Simulation summary

crystal & symmetry & system & method & remark & result \\
\hline
baddeleyite-type hafnia & - & defect pair of substitutional Nb on the Hf site and substitutional Y on the Hf site, charge -1, spin 1/2, about C1 symmetry, nucleus: O with 1 Nb at 2.02 Å and 2 Hf at 2.07 to 2.12 Å, 2.02 Å from the atom with the most spin & r2SCAN on HSE06 geometries & the sign means little, as η is near 1 & quadrupolar coupling constant χ of oxygen-17 -1.44 MHz \\
adsorbate-free Al(111) & - & surface Al atom (bonded to 9 Al, and to O of the adsorbate; 0.2 Å above the adsorbate-free surface's top heavy atom) beside the adsorbed product of the step AlMe2(OiPr) → AlMe(OiPr)* + Me*, coverage 0.91 per nm² & r2SCAN on r2SCAN+rVV10 geometries & the product may have lower forms & ground-state Bader charge of Al 0.74 e; final-state Bader charge of Al, including the core-hole charge -0.49 e \\
β-phase Si3N4 (0001) surface with areal densities of 6.0 NH2/nm² and 6.0 NH/nm² & - & band of the symmetric N-H stretch of hydrogen-bonded NH2 bonded to Si (one mode per cell) at the reacting site after the step Ru(dmbd)(CO)3 → Ru(dmbd)(CO)2* + CO (dmbd = 2,3-dimethylbutadiene), 1.5 nm² cell & PBEsol & the product may have lower forms & ⟨d⟩ of the stretching bonds 1.021 Å \\
α-Al2O3 (0001), clean surface & - & reaction AlCl3(PEt3)* + PEt3(g) → AlCl3(PEt3)2* at a top Al atom (originally bonded to 3 O), 1.37 nm² cell & rev-vdW-DF2//r2SCAN+rVV10 & not checked against measurements; a state may be metastable; crowded by its periodic images & reaction energy of the ligand's uptake -0.43 eV \\
β-Ga2O3 & C2/m & S on O's site, charge +3, spin 1/2, on the O site with 3 Ga at a mean 1.91 Å, about C1 symmetry, nucleus: Ga with 5 O at 1.89 to 2.03 Å and 1 S at 2.51 Å, 2.51 Å from the atom with the most spin & DD-PBE0 on HSE06 geometries & this charge is never the stable one & spin density integrated over the atom's Voronoi cell 0.012 electrons \\
MoOCl3 on Al/Mo(110) at an Al precoverage of 14.3 atoms/nm² & - & 1.12 nm² cell & RPBE//rev-vdW-DF2 & the same calculation in rev-vdW-DF2 missed its lab check on clean surfaces; it may split as it lands; an adsorbed state may be short-lived & ΔE_ads relative to the clean surface (positive = weaker adsorption) 1.20 eV \\
Sn at the Σ3 symmetric tilt boundary with (111) boundary plane and [1-10] tilt axis in fcc Ir & - & one solute atom per 0.77 nm² & RPBE & the same calculation in r2SCAN missed its lab check & segregation energy at the most stable site, relative to a substitutional site in bulk Ir (negative = favorable segregation) -0.10 eV \\
a-InGaZnO (In:Ga:Zn = 1:2:1) & - & O atom (bonded to 2 Ga and 1 Zn; 3.51 Å from the defect) at interstitial H (charge -1; as H on metal; nearest metals In at 1.7 Å, Ga at 1.8 Å, Ga at 2.5 Å, Zn at 3.1 Å and Ga at 3.4 Å) & HSE06 on r2SCAN geometries & such values missed their lab check; a learned potential made the glass; usually not the lowest form at this charge; includes a lasting rearrangement of the glass & ¹⁷O C_Q 6.29 MHz \\
a-InGaZnO (In:Ga:Zn = 2:1:3) & - & Zn atom (bonded to 5 O; 3.80 Å from the defect) at an O vacancy holding one H (charge -1; as H on metal; the missing O was bonded to 1 In, 1 Ga and 1 Zn; nearest metals Zn at 1.7 Å, Ga at 1.7 Å, In at 2.3 Å, In at 2.8 Å and Zn at 3.2 Å) & r2SCAN & such values missed their lab check; a learned potential made the glass; it may ionize in a larger cell; metals trap two of the electrons, and in HSE06 such forms are almost never as stable as charge +1; the sign means little, as η is near 1 & C_Q(⁶⁷Zn) -6.2 MHz; electric field gradient asymmetry parameter 0.96 \\
titanium trialuminide & I4/mmm & anti-site disordering, D022 structure, long-range order parameter 0.89, where 1 is ordered and 0 random, begun with parallel moments & PBEsol & relaxed without spin & calculated density 3.41 g/cm^3; volume dilatation referred to a perfect lattice of as many sites (uncertain by no less than 0.5 percentage points) 0.7 % \\
the aqueous cleavage of the Si-O bond of SiF3-OSi(OH)3 (a cluster model of SiO2) by F⁻ & - & 1 further explicit water, etchant at 1 mol/L, associative path & r2SCAN-D4/SMD//B3LYP-D4 & this method missed its lab check; with so few waters the barrier may be far off & ΔG‡ at 25 °C (maximum rise in G from the reactants or any prior minimum) 64.3 kJ mol⁻¹; log₁₀(k_TST/s⁻¹) per bond (25 °C, [etchant] = 1 M) 1.5 \\
bare Au(111) substrate & - & ordered monolayer of C6H6O (R-OH → RO* + ½ H2, R = phenyl), 4.58 molecules per nm², 2 per cell & rev-vdW-DF2 & without the herringbone reconstruction & number of adsorbate–surface bonds averaged over the molecules 2 per molecule; mean d(O_mol–Au_surf) 2.34 Å \\
interstitial O near the interface of orthorhombic Hf0.5Zr0.5O2(100) on amorphous SiO2 & - & 0.8 Å into the amorphous SiO2 from interface 2, bonded to 1 O + 1 Si at charge +2, bonded to 1 Hf + 2 Si at charge -2 & HSE06 & one site in one model; a metastable level; not converged with the cell's size; this method missed its lab check & CTL (-1/-2) relative to the o-Hf0.5Zr0.5O2 VBM 2.24 eV; (-1/-2) transition level below the conduction band minimum of orthorhombic Hf0.5Zr0.5O2 3.33 eV; ε(-1/-2) − E_VBM, a-SiO2 2.71 eV; thermodynamic transition level (-1/-2), energy below the conduction band minimum of amorphous SiO2 4.76 eV \\
reaction Ru(PhEt)(chd)* → Ru(cyclo[CH2CHCHCHCHCH])(PhEt)* + H* on Ru(10-15) precovered with 11.8 H per nm² & - & 1.69 nm² cell, PhEt: ethylbenzene, chd: 1,3-cyclohexadiene & rev-vdW-DF2 & this method missed its lab check on clean surfaces' barriers; an adsorbate's ring lies on the surface, and has nearly left its metal; the barrier may be too low, as DFT didn't follow the whole path & E_a from the adsorbed reactant 0.36 eV \\
4H-SiC & P63mc & Si on C's site next to interstitial O, 4H polytype, charge -1, spin 1/2, on the hexagonal site of C, about Cs symmetry, nucleus: C with 4 Si at 1.86 to 1.91 Å, 4.25 Å from the atom with the most spin & r2SCAN on HSE06 geometries & this charge is never the stable one; in a test radical the isotropic part was over 25% off the all-electron value & isotropic ¹³C hyperfine coupling constant 19.5 MHz; dipolar part of the ¹³C hyperfine interaction, (A∥ − A_iso)/2 1.78 MHz \\
rutile TiO2 supercell (16 formula units) containing 1 oxygen vacancy and 2 In substituting for Ti & - & lowest arrangement found, stress-free, space group P1 & r2SCAN+rVV10 & not checked against measurements; the rutile cell can't hold a distortion that may lower it & CN_eff(In) 6; largest In displacement magnitude u_max from ideal positions 0.14 Å; largest O displacement magnitude u_max from ideal positions 0.28 Å \\
isolated slab with 6 metal-atom layers built from bulk P42/nmc Hf0.5Zr0.5O2 in the (101) orientation & - & indexed on a 3.6 × 3.6 × 5.2 Å cell, Hf and Zr in alternate planes, bare, doped with 1 Be for Hf and 1 O vacancy per 45 Å² cell, dopants in the middle layers & PBEsol on r2SCAN+rVV10 geometries & not checked against measurements; the doped film is only metastable; includes a rearrangement of a face & dopant solution energy per Be atom, wurtzite BeO consumed and monoclinic HfO2 released 2.272 eV per Be; absolute change in vacuum-level offset upon doping 0.32 eV \\
outward diffusion of F at the Ru/Si-terminated CsCl-type RuSi(110) surface & - & 1.4 F atoms/nm², from its most stable site up to 2.15 Å deep to that on the surface & RPBE on rescaled rev-vdW-DF2 geometries & not checked against measurements; the shallow and deep sites lie at nearly one depth; a host atom moved far off its site; metastable, as a structure with a displaced host atom lies lower; the saddle leads to a state with a displaced host atom & overall activation energy (no ZPE) 0.04 eV \\
clean CoSi2(111) with the surface stacking sequence Si/Co/Si & - & surface Si atom (bonded to 3 Co and 3 Si, and to N of the adsorbate; level with the adsorbate-free surface's top heavy atom) beside intact adsorbed HNEtMe, coverage 0.91 per nm² & r2SCAN+rVV10 & - & minimum bond distance r_min(Si–Co) 2.27 Å; maximum bond distance r_max(Si–Co) 2.30 Å; minimum Si–Si bond length 2.58 Å; max. Si-Si bond distance 2.59 Å; d(Si–N_ads) 1.96 Å \\
WSi2 & I4/mmm & dissolved K, rich limits set by the pure elements or spontaneous vacancies, ignoring other compounds & PBEsol on r2SCAN geometries & the same calculation in r2SCAN missed its lab check; may not be converged with the cell's size; this route is in doubt & equilibrium activation energy for diffusion by the Si vacancy mechanism, relative to its most stable site (W-rich limit) 1.95 eV; equilibrium activation energy for diffusion by the Si vacancy mechanism, relative to its most stable site (Si-rich limit) 3.20 eV \\
zinc-blende ZnS(110), with one H2S for each top Zn, a third of them split into SH and H & - & recoil ejection of Zn(SH) from the surface, kick along the outward normal to the group Zn(SH) as a whole, which has 3 Zn-S bonds to the surface and whose Zn lies 2.71 Å below the highest atom, 1.22 nm² cell at 0 K, one trajectory after a recoil of 10.83 eV & r2SCAN molecular dynamics & - & instantaneous restoring force experienced by the Zn(SH) moiety at time 275.52 fs 0.42 eV/Å \\
C dangling bond (three Si back bonds) near the interface of SiO2 with the polar faces of 4H-SiC & - & 0.8 Å into the 4H-SiC from interface 2, the C face, (000-1), of 4H-SiC against SiO2, total charge 0, reaction: C-F → bare C + F in a nearby bond & HSE06 & one path at one site in one model; a lower spin state wasn't relaxed; not checked against measurements & ΔE‡ (forward) 4.74 eV \\
amorphous In-Ga oxide (In:Ga = 3:1) & - & In atom (bonded to 5 O; 3.11 Å from the defect) at an O vacancy (charge +2; the missing O was bonded to 3 In and 1 Ga; nearest metals Ga at 2.0 Å, In at 2.3 Å, In at 2.7 Å, In at 2.8 Å and In at 3.1 Å) & r2SCAN & such values missed their lab check, which had only other elements; a learned potential made the glass & nuclear quadrupole interaction constant C_Q(¹¹⁵In) 262 MHz; electric field gradient asymmetry parameter 0.50 \\
a-InGaZnO (In:Ga:Zn = 5:1:6) & - & O atom (bonded to 2 In and 1 Ga; 3.94 Å from the defect) at an O vacancy with one H 3.7 Å away (charge -1; as H on metal; the missing O was bonded to 2 In and 2 Zn; the metals nearest to the vacant site are Zn at 1.8 Å, In at 2.0 Å, Zn at 2.3 Å, In at 2.7 Å and In at 3.4 Å) & HSE06 on r2SCAN geometries & such values missed their lab check; a learned potential made the glass; it may ionize in a larger cell; metals trap two of the electrons, and in HSE06 such forms are almost never as stable as charge +1 & ¹⁷O C_Q 3.58 MHz \\